Ca<sub>2</sub>Cu<sub>4</sub>Te<sub>3</sub>Se in Cm, #8 by GGA-PBEsol -> formation energy per atom -0.65 eV/atom
tetragonal lanthanum orthovanadate by HSE -> formation energy per atom -3.17 eV/atom
NbZnIn<sub>2</sub> in P4/mmm, #123 by HSE -> theoretical E<sub>g</sub> 0.00 eV
K2NiF4-type rubidium tetrafluorozincate by AM05 (remark: without LO-TO splitting) -> highest Γ-point phonon frequency 346 cm^-1
Cs3PS3 in R3m by TM -> average volume per atom 32.5 Å^3/atom
SrMg<sub>2</sub>TeO<sub>6</sub> in R-3, #148 by r²SCAN -> average volume per atom 12.7 Å^3/atom
Ba<sub>3</sub>CdN<sub>2</sub>O in P4/mmm, #123 by GGA-PBEsol -> average volume per atom 22.4 Å^3/atom
NaTlTe<sub>2</sub> in P-6m2, #187 by HSE (remark: doubtful) -> theoretical direct band gap 0.691 eV
Ba<sub>3</sub>SrTa<sub>2</sub>Se<sub>9</sub> in P-3m1, #164 by DD-r2SCANH -> theoretical E<sub>g</sub> 1.01 eV
Sr4CaO5 in I4/m by HSEsol+SOC -> hole conductivity effective mass (directional harmonic mean) 0.867 mₑ
Ba<sub>4</sub>SSe<sub>3</sub> in Cmmm, #65, +1.2% biaxial strain in the (100) plane by r²SCAN -> average volume per atom 36.4 Å^3/atom
TaNi<sub>6</sub>Al in P4/mmm, #123 by BEEF-vdW -> DOS near E<sub>F</sub> (about ±0.2 eV) 0.188 states/eV per atom
Rb<sub>4</sub>LiH<sub>5</sub> in R-3m, #166 by r²SCAN -> density 2.558 g/cm^3, average nearest-neighbor distance ⟨d<sub>NN</sub>⟩ 2.814 Å, lattice parameter a 3.985 Å, c lattice constant 50.12 Å, mean Li-site bond distance (CN = 6) 2.565 Å
MgCdSeS in P1, #1 by r²SCAN -> average electronic part of the relative permittivity 5.165, isotropically averaged refractive index n(λ → ∞) 2.273
Ca<sub>4</sub>Cd in P-1, #2 by vdW-DF3-opt1 -> theoretical E<sub>g</sub> 0.00 eV
LaNaOS in P4/nmm, #129 by optB88-vdW -> hole conductivity effective mass (directional harmonic mean) 0.786 mₑ, G<sub>VRH</sub> 34.34 GPa, E<sub>VRH</sub> 87.18 GPa, single-crystal elastic constant C11 131.8 GPa, single-crystal elastic constant C12 34.21 GPa